Calculated properties

According to DFT-r2SCAN, La3BiO3 (C2/m) has a unit-cell edge length a of 13.94 angstrom, a unit-cell parameter b of 4.165 angstrom, a c lattice constant of 12.41 angstrom, a theoretical density of 7.088 g/cc, a mean distance to the closest neighbouring atom of 2.507 angstrom and a ∠(a, c) of the conventional cell of 118.8 degrees.
At the DFT-PBEsol level, ScTiMn4 (F-43m, No. 216) (-3% biaxial strain in the (111) plane) shows a unit-cell edge length a of 6.697 angstrom, a theoretical density of 6.933 g/cc, a mean distance to the closest neighbouring atom of 2.464 angstrom, a min. Ti–1NN distance of 2.726 angstrom, a distance from Ti to its farthest first-shell neighbor of 2.996 angstrom and an ε⊥ (normal to the (111) plane) of 3.653 %.
At the DFT-r2SCAN level, BaAu2AlGe (F222, No. 22) shows a unit-cell edge length a of 6.429 angstrom, a unit-cell parameter b of 6.428 angstrom, a c lattice constant of 11.17 angstrom, a theoretical density of 9.076 g/cc, a mean distance to the closest neighbouring atom of 2.803 angstrom and a mean interatomic distance between aluminum and its 4 nearest neighbouring atoms of 2.617 angstrom.
At the DFT-r2SCAN level, MgZnMo2N4 (P-3m1, No. 164) shows a unit-cell edge length a of 2.902 angstrom, a c lattice constant of 10.83 angstrom, a theoretical density of 7.094 g/cc and a mean distance to the closest neighbouring atom of 2.137 angstrom.